DFT results

Crystal  Symmetry  Functional  Density [g/cm³]  Energy above competing phases [meV/atom]  Cohesive energy [eV/atom]  States at Fermi level [per eV per atom]
CaBeAlSiSb  P3m1, trigonal  r2SCAN  3.46  120  3.69  0.03